First-principles data

formula  space group  system  functional  ground-state Bader charge of N [e]  N Bader charge variation ΔQ with respect to the perfect lattice [e]
BN  F-43m  interstitial H, charge +1, atom: N with 1 H at 1.01 Å and 3 B at 1.56 Å, 1.0 Å from the defect  DFT (r2SCAN)  -1.79  0.40